{"compound": "Cu3PSe2S2", "space_group": "No. 5", "method": "r²SCAN", "modulus of rigidity [GPa]": 33, "Young's modulus [GPa]": 88}
{"compound": "LaMgCu", "space_group": "No. 189", "method": "r²SCAN", "modulus of rigidity [GPa]": 16, "Young's modulus [GPa]": 43}
{"compound": "CuBS2", "space_group": "No. 122", "method": "r2SCAN+rVV10", "modulus of rigidity [GPa]": 70, "Young's modulus [GPa]": 177}
{"compound": "Cu6TaNbSe8", "space_group": "P-4m2", "method": "r²SCAN", "modulus of rigidity [GPa]": 25, "Young's modulus [GPa]": 61}
{"compound": "magnesium aluminium oxide", "space_group": "No. 160", "method": "r²SCAN", "modulus of rigidity [GPa]": 114, "Young's modulus [GPa]": 287, "experiment": "MgAl2O4 (spinel, Fd-3m): shear modulus 110 GPa (298 K), Young's modulus 272 GPa (293 K)"}
{"compound": "monoclinic lithium zirconium oxide", "method": "r²SCAN", "modulus of rigidity [GPa]": 59, "Young's modulus [GPa]": 150}
{"compound": "Zr4PbC3", "space_group": "No. 166", "method": "r²SCAN", "modulus of rigidity [GPa]": 92, "Young's modulus [GPa]": 231}
{"compound": "ZnMnCl4", "space_group": "No. 14", "method": "r2SCAN+U+rVV10", "modulus of rigidity [GPa]": 12, "Young's modulus [GPa]": 31}
{"compound": "ordered ZnGeAs1.5P0.5", "space_group": "No. 5", "method": "r2SCAN+rVV10", "modulus of rigidity [GPa]": 47, "Young's modulus [GPa]": 116}
{"compound": "Mg4AuSn", "space_group": "Pnma", "method": "r²SCAN", "modulus of rigidity [GPa]": 21, "Young's modulus [GPa]": 56}
{"compound": "ordered CuAlTe0.5S1.5", "space_group": "No. 5", "method": "r²SCAN", "modulus of rigidity [GPa]": 35, "Young's modulus [GPa]": 90}
{"compound": "YAl2Ge2", "space_group": "P-3m1", "method": "r²SCAN", "modulus of rigidity [GPa]": 40, "Young's modulus [GPa]": 103}
{"compound": "Mn5FeCo4", "space_group": "No. 123", "method": "r²SCAN", "modulus of rigidity [GPa]": 97, "Young's modulus [GPa]": 245}
{"compound": "MnFeB2", "space_group": "No. 26", "method": "r²SCAN", "modulus of rigidity [GPa]": 176, "Young's modulus [GPa]": 404}
{"compound": "MnFe6Ga6", "space_group": "No. 71", "method": "PBEsol", "modulus of rigidity [GPa]": 78, "Young's modulus [GPa]": 199}
{"compound": "diarsenic pentaselenide", "space_group": "No. 43", "method": "r²SCAN", "modulus of rigidity [GPa]": 5, "Young's modulus [GPa]": 11}